{"compound": "K2Sc2Sb2S", "space_group": "I4/mmm", "method": "r²SCAN+rVV10", "field gradient Vzz (K) [×10²¹ V/m²]": -1.02, "field gradient's asymmetry (K)": 0.00, "quadrupole coupling size (K) [MHz]": 1.49, "highest NQR line (K) [MHz]": 0.745, "field gradient Vzz (Sc) [×10²¹ V/m²]": -3.90, "field gradient's asymmetry (Sc)": 0.85}
{"compound": "NaLi3ZnTeO6", "space_group": "C2", "method": "DFT-r2SCAN", "mean Bader basin volume (Na) [Å³]": 7.0, "mean Bader basin volume (Li) [Å³]": 3.2, "mean Bader basin volume (Zn) [Å³]": 8.9, "mean Bader basin volume (Te) [Å³]": 8.4, "mean Bader basin volume (O) [Å³]": 14.2}
{"compound": "tetragonal Ca2Ni3CuSn4", "space_group": "P-4m2", "method": "DFT-r2SCAN", "density [g/cm³]": 6.62}
{"compound": "tetragonal Sr2MgAu2", "space_group": "P4/mbm", "method": "DFT-r2SCAN", "resistivity times mean free path along worst axis [×10⁻¹⁶ Ω m²]": 22.3}
{"compound": "rhombohedral KNa2BiCl6", "space_group": "R3", "method": "r²SCAN+rVV10", "distance to the next valence band [eV]": 0.54}
{"compound": "rhombohedral ScInO", "space_group": "R-3m", "method": "DFT-r2SCAN", "wavelength (dip in reflectance) [nm]": 540, "reflectance (dip in reflectance) [%]": 55}
{"compound": "orthorhombic Ag5Sb", "space_group": "Amm2", "system": "121Sb Mössbauer effect", "method": "DFT-r2SCAN", "isomer shift against InSb (Sb) [mm/s]": -2.73, "quadrupole coupling (Sb) [mm/s]": -3.75, "field gradient Vzz (Sb) [×10²¹ V/m²]": 8.56, "field gradient's asymmetry (Sb)": 0.89}
{"compound": "C15H18N2O4", "space_group": "P-1", "method": "DFT-HSE06", "theoretical least direct gap [eV]": 2.67, "theoretical band gap with spin-orbit coupling [eV]": 2.65}
{"compound": "Zr6Pd2O", "space_group": "P21/c", "method": "DFT-r2SCAN", "formation energy [eV/atom]": -0.92}
{"compound": "triclinic C14H15Br2NO", "space_group": "P-1", "method": "r²SCAN+rVV10", "mean Bader basin volume (C) [Å³]": 8.9, "mean Bader basin volume (H) [Å³]": 6.4, "mean Bader basin volume (O) [Å³]": 18.3, "mean Bader basin volume (N) [Å³]": 10.2, "mean Bader basin volume (Br) [Å³]": 34.6}
{"compound": "monoclinic La8Co3Rh", "space_group": "Cm", "method": "DFT-r2SCAN", "states at the Fermi level [per eV per atom]": 0.73}
{"compound": "monoclinic NaMnGeF5", "space_group": "C2/c", "method": "r²SCAN+U", "nearest neighbours (Ge–F) [Å]": 1.90, "nearest neighbours (Mn–F) [Å]": 2.14, "nearest neighbours (Na–F) [Å]": 2.22}
{"compound": "C7H10NO5P", "space_group": "P-1", "method": "r²SCAN+rVV10", "mean Bader charge (C) [e]": 0.28, "mean Bader charge (H) [e]": 0.26, "mean Bader charge (P) [e]": 3.66, "mean Bader charge (O) [e]": -1.40, "mean Bader charge (N) [e]": -1.19}
{"compound": "Pd6Au5Bi", "space_group": "Immm", "method": "DFT-r2SCAN", "states at the Fermi level [per eV per atom]": 0.30}
{"compound": "tetragonal ordered Cs0.75Rb0.25O2", "space_group": "I-42m", "method": "r²SCAN+rVV10", "mean Bader basin volume (Cs) [Å³]": 36.8, "mean Bader basin volume (Rb) [Å³]": 28.1, "mean Bader basin volume (O) [Å³]": 17.2}
{"compound": "Nd6Pd13Zn4", "space_group": "Im-3m", "method": "DFT-r2SCAN", "colour CIELAB (L*)": 76, "colour CIELAB (a*)": 5, "colour CIELAB (b*)": 0.00, "colour CIELAB (C*)": 5}